First-principles data

Compound	System	Functional	Remark	Ru 3d5/2 core-level shift with respect to the substrate line [eV]
clean RuAl(110)	surface Ru atom (bonded to 6 Al and 4 Ru, and to 3 C and Ru of the adsorbate; 0.4 Å above the adsorbate-free surface's top heavy atom) beside reacted (benzene)(1,3-cyclohexadiene)ruthenium (split into C12H13Ru (on Al and Ru) and H (on Ru)), adsorbate coverage of 1.00 per nm²	PBEsol ΔSCF on r2SCAN+rVV10 geometries	its lab check passed, but had no case like this; other products may be lower	0.65